First-principles data

- a-HfO2, one He atom, lowest-energy interstitial site of one cell, centre 2.57 Å from the nearest pristine host atom, shortest contact with the host He···O 2.60 Å, static configuration: r2SCAN+rVV10 (remark: a learned potential made the glass) net charge on the He atom by Bader partitioning -0.02 e, max. glass-atom displacement 0.03 Å, energy cost of deforming the glass 0.00 eV
- tantalum adatom layer on the aluminum-terminated Al3Ta(110) surface, 1.4 nm² surface supercell: rev-vdW-DF2 (remark: lies above a mixture of thinner and denser layers in rev-vdW-DF2) work function at an adsorbate density of 2.9 nm⁻² 4.22 eV, average Bader charge per adsorbate at a coverage of 2.9 nm⁻² -0.54 e, work function at an adsorbate density of 4.3 nm⁻² 4.15 eV, average Bader charge per adsorbate at a coverage of 4.3 nm⁻² -0.52 e, work function at an adsorbate density of 7.2 nm⁻² 4.20 eV, average Bader charge per adsorbate at a coverage of 7.2 nm⁻² -0.34 e
- diamond-cubic germanium (Fd-3m), H_i-Al_Ge complex, experimental lattice constants, q = 0: DFT (r2SCAN) Bader partial charge q on one germanium atom lying 4.3 Å from the defect center -0.01 e, mean Bader charge on 3 Ge atoms at 4.4 Å from the defect centre 0.00 e, Bader partial charge q on one germanium atom lying 4.5 Å from the defect center 0.00 e, Bader partial charge q on one germanium atom lying 5.8 Å from the defect center 0.00 e
- isolated Ir atom on suspended pristine single-layer h-BN, adsorption configuration, supercell of 72 atoms excluding the adatom: r2SCAN+rVV10 highest occupied molecular orbital (HOMO) energy with respect to the vacuum on the atom's side of the sheet -5.01 eV, ε_LUMO relative to E_vac on the atom's side -3.19 eV
- wurtzite gallium mononitride (P63mc), B_Ga center, N_defect = 1E+20 cm-3, zero defect charge: PBEsol (partly with r2SCAN force constants) + T-matrix and Boltzmann transport (remark: the same calculation in r2SCAN missed its lab check; from a small supercell, whose images affect the defect strongly) avg. phonon-defect scattering rate (ΔIFC only, f = 1 THz) 0.020 ns⁻¹, avg. phonon-defect scattering rate (ΔIFC only, f = 1.5 THz) 0.10 ns⁻¹, avg. phonon-defect scattering rate (ΔIFC only, f = 2 THz) 0.36 ns⁻¹, avg. phonon-defect scattering rate (ΔIFC only, f = 3 THz) 2.2 ns⁻¹, avg. phonon-defect scattering rate (ΔIFC only, f = 4 THz) 11 ns⁻¹, avg. phonon-defect scattering rate (ΔIFC only, f = 6 THz) 41 ns⁻¹
- reaction Mo((CH3)3CN)2(N(CH3)2)2(g) + 4 N2H4(g) → Mo(s) + 12 HCN(g) + 17 H2(g): optB88-vdW//rev-vdW-DF2 (remark: this method missed its lab check, putting depositions too far uphill) ΔE_rxn (electronic) 19.51 eV, Gibbs free energy of reaction at 200 °C and 1 bar partial pressure of each gas -0.74 eV, Gibbs free energy of reaction at 300 °C and 1 bar partial pressure of each gas -4.03 eV, Gibbs free energy of reaction at 400 °C and 1 bar partial pressure of each gas -7.36 eV
- aniline adsorbed on β-Si3N4(0001) with 6.0 OH and 6.0 NH per nm², molecularly adsorbed at 0.67 per nm²: r2SCAN+rVV10 (remark: the surface is metastable, as it has a lower form) net atoms-in-molecules (Bader) charge on the adsorbate 0.04 e, vacuum level shift upon adsorption -0.16 eV
- formation of the loosely bound complex SnH(OH2)⁻ and a free H atom by DEA to SnH2(OH2) in the gas phase: B2GP-PLYP-D3(BJ)//ωB97X-D3(BJ) (remark: not checked against measurements) E_th (thermochemical, 0 K) 1.51 eV
- surface reaction CH3NHCH* → CH3NHC* + H* on the Si-terminated MnP-type RhSi(011) surface (axes b < a < c): r2SCAN+rVV10//rev-vdW-DF2 (remark: not checked against measurements) reaction energy with each species adsorbed separately 0.51 eV
- aniline adsorbed on fluorinated α-Al2O3(0001), with 15.3 bridging F per nm², molecularly adsorbed at 0.73 per nm²: rev-vdW-DF2//r2SCAN+rVV10 (remark: not checked against measurements) adsorption energy (negative if bound) -0.42 eV
- Si3Ge in the P-4m2 structure with 12.5% Al occupancy of the Ge sublattice (1.5×10²¹ cm⁻³), ordered-alloy model without spin-orbit coupling, periodic arrangement of neutral dopant atoms, undoped bulk r2SCAN cell dimensions: HSE06 on r2SCAN geometries (remark: this method missed its lab check) optical effective mass m*_opt (undoped host, rigid bands, same hole concentration) 0.375 m0, unscreened plasma energy of the undoped host in the rigid-band approximation at the same hole concentration 2.36 eV
- amorphous indium gallium zinc oxide with an atomic ratio of In:Ga:Zn = 4:2:3, Ga atom (bonded to 4 O at 1.83 to 1.89 Å), defect-free quenched configuration #2: HSE06 on r2SCAN geometries (remark: such values missed their lab check; a learned potential made the glass) ⁷¹Ga quadrupole coupling C_Q (eQV_zz/h) -16.1 MHz
- CH3CH2CH* → CH3CH2C* + H* on the Al-terminated RuAl(100) surface: harmonic transition-state theory on rev-vdW-DF2 (remark: this method missed its lab check on barriers) log10 of the rate constant of the forward reaction in s⁻¹ at 200 °C -1.1, log10 of the rate constant of the forward reaction in s⁻¹ at 300 °C 1.4, log10 of the rate constant of the forward reaction in s⁻¹ at 400 °C 3.1, log10 of the reverse rate coefficient in s⁻¹ per surface site at 300 °C, for unit coverages of the reacting species 6.4
- clean Si(001)-2×1, with its top three layers of Ge, reaction SiH2Cl2(g) → SiHCl2* + H* (dissociative adsorption) at the two atoms of one dimer (bare Ge and bare Ge), 2.36 nm² cell: transition-state theory on HSE06-D3(BJ)//r2SCAN+rVV10 (remark: r2SCAN+rVV10 missed its lab check on barriers) log10(rate/s⁻¹) per free site from the gas at 1 Torr, 400 °C 0.3, log10(rate/s⁻¹) per free site from the gas at 1 Torr, 600 °C 0.6, log10(rate/s⁻¹) per free site from the gas at 1 Torr, 800 °C 0.8, log10(rate/s⁻¹) per free site from the gas at 1 Torr, 1000 °C 1.0, log10 k_ads→TS (k in s⁻¹) at 400 °C 7.5, log10 k_ads→TS (k in s⁻¹) at 600 °C 8.5
- near-interface Ga dangling bond with three N back-bonds at Si3N4 on both polar faces of Al0.25Ga0.75N, interface 1: metal-face Al0.25Ga0.75N(0001)/Si3N4, 0.6 Å into Al0.25Ga0.75N: DFT (r2SCAN) (remark: one site in one model; a metastable level in HSE06; the same calculation in HSE06 failed its lab check on Si and SiC) thermodynamic charge-state transition energy (+1/0) from the valence band top of Al0.25Ga0.75N 2.19 eV
- zinc-blende boron monophosphide (F-43m), H_P center, uncharged defect, hydrogen relaxed away from the ideal site: r2SCAN + T-matrix and Boltzmann transport (remark: this method missed its lab check) defect concentration at which κ_latt(300 K) is 10% below its defect-free value 2.5e+18 cm^-3, defect concentration at which κ_latt(300 K) is 50% below its defect-free value 3.6e+19 cm^-3
- Ge-substituted Pca2₁ ZrO2, 6.25% of cation sites, (001) film with ε_xx = ε_yy = +2% in the film plane, one quasirandom Zr30Ge2O64 supercell, monodomain, index 1 for the long axis, index 3 for the polarization direction relative to fluorite: r2SCAN+rVV10 (remark: not checked against measurements) stiffness coefficient C44 74 GPa, stiffness coefficient C55 32 GPa, stiffness coefficient C66 71 GPa
- amorphous ZrO2, one H2 molecule, at one cell's bottleneck, centred 1.32 Å from the nearest atom of the undisturbed glass, closest contact H to O 1.65 Å: transition-state theory on r2SCAN+rVV10 (remark: not checked against measurements; a learned potential made the glass; bonds of the glass change; for the intact gas, which may also react with the glass; the gas reacts beyond the saddle; a lower path may be missing; uncertain by an order of magnitude or more; a real film may be far more permeable) log10 permeability coefficient (mol m⁻¹ s⁻¹ Pa⁻¹) for that cell at 25 °C, dilute gas -53.9, log10 permeability coefficient (mol m⁻¹ s⁻¹ Pa⁻¹) for that cell at 200 °C, dilute gas -39.0, log10 permeability coefficient (mol m⁻¹ s⁻¹ Pa⁻¹) for that cell at 400 °C, dilute gas -31.4
- polar orthorhombic (Pca2_1) ZrO2, Al on 12.5% of cation sites, Ti on 6.25% of cation sites, compensating O vacancies on 3.12% of O sites, relaxed lattice parameters and positions (zero stress), one Zr26Al4Ti2O62 SQS, no configurational averaging: r2SCAN+rVV10 crystal volume per cation-sublattice site 33.27 Å3, mean displacement of the anions along the polar axis from the cubic fluorite positions 0.197 Å
- transition state of the gas-phase ligand exchange Ru(CH3)Cp(CO)2 + AlH3 → RuHCp(CO)2 + AlH2(CH3), along the singlet reaction coordinate: ωB97X-D3(BJ) length of the forming Al–C bond 2.07 Å, Mayer bond index for the forming Al-C bond 0.78
- ZB indium monoarsenide, Te_As center, charge state +1: DFT (r2SCAN) (remark: the host's gap nearly or wholly closes in this functional) Te–In bond-stretching stiffness for each of the 4 In atoms closest to Te 3.2 eV/Å²
- I-substituted NiSi2(111) (Si-terminated, one Si → I, site depth 3.0 Å): BEEF-vdW on rescaled rev-vdW-DF2 geometries (remark: the same calculation in rev-vdW-DF2 missed its lab check on pure metals; a whole plane shifted sideways, so it may depend on the slab's size) substitutional formation energy E_f (μ_I from gaseous HI minus 1/2 H2, μ_Si from bulk solid Si) 3.92 eV, seg. energy (ref. like site at depth 4.6 Å, negative favors this site) -0.12 eV
- Ca-Zr co-doped wurtzite AlN with 8.33% Ca and 8.33% Zr on the cation sites, (0001)-oriented film at -3% biaxial strain, single Al40Ca4Zr4N48 special quasirandom structure, monodomain: DFT (r2SCAN) (remark: not checked against measurements) stiffness coefficient C11 363 GPa, stiffness coefficient C12 167 GPa, stiffness coefficient C13 122 GPa, stiffness coefficient C33 360 GPa, stiffness coefficient C44 82 GPa
- dangling bond on a germanium atom with two Ge and one O nearest neighbors, in the vicinity of the GeO2/Ge(001) interface, 0.9 Å into the Ge from interface 1, total charge 0, reaction: Ge• + H2 → Ge-H + H: r2SCAN+rVV10 (remark: one path at one site in one model; the released atom ends up bonded, not free; not checked against measurements) energy of the initial state with respect to the neutral dangling bond plus free H2 0.28 eV, transition-state energy, E_TS, with the bare neutral dangling bond and H2 in the gas phase as the energy zero 1.57 eV, reaction energy ΔE_r with non-interacting reactants and non-interacting products 1.66 eV